Calculated properties

* Nb₆C₃N in R3: HSE calculated band gap 0.00 eV
* Cd3ZnSeTe3 in R3m, -0.75% biaxial strain in the (10-10) plane: HSE volume 31.8 Å³/atom
* ZnCdMgSe₃ in R3m: LMBJ mean electron mass 0.22 m_e
* Al₃Ni₂Mn in P4/mmm: AM05 net moment 0.34 μB/atom
* WRb₂O₂F₄ in C2/m, at the lattice parameters of K₂WO₂F₄: GGA-PBEsol (remark: without LO-TO splitting) top optical phonon 865 cm-1
* ScLaN₂ in R3m: GGA-PBEsol volume 14.4 Å³/atom
* YAuOSe in Cmme: HSE volume 18.8 Å³/atom
* NaBa4B3N6 in Im-3m: LDA energy of formation -1.43 eV/atom
* In2Te5 in C2/m: r2SCAN+D4 mean electron mass 0.31 m_e
* Na₃Br₂Cl in Cmcm: GGA-PBEsol bulk modulus 23 GPa
* Sn4O in Pm-3m: r²SCAN density of states within about 0.2 eV of the Fermi level 0.295 states/eV per atom
* ScRhBr₆ in C2: rVV10 (remark: without LO-TO splitting) top optical phonon 257 cm-1